Calculated properties

tin diffusing through bulk ruthenium; r²SCAN (remark: this method missed its lab check); Sn_Ru–V_Ru pair migration barrier 2.53 eV